Simulation summary

With r2SCAN, we obtain for HfTaN2 [P-6m2] a resistivity times mean free path, ρλ (in the basal plane) of 19.78 10⁻¹⁶ Ω m² and a resistivity times mean free path, ρλ (along c) of 8.208 10⁻¹⁶ Ω m².